DFT results

According to r2SCAN+rVV10, aniline adsorbed on Si-CH$_{3}$-terminated amorphous SiO$_{2}$ (4.1 groups per nm²) (1.45 nm² periodic slab model) (remark: one patch of a glass that a learned potential made; the slab may have a lower form) has a change in the surface-normal dipole moment per cell on adsorption, positive if its positive end is on the vacuum side of -0.17 e Å, a ZPVE contribution to the adsorption energy of 0.03 eV and an entropy of adsorption in the harmonic approximation at 250 °C and 1 bar of -167 J/(mol K).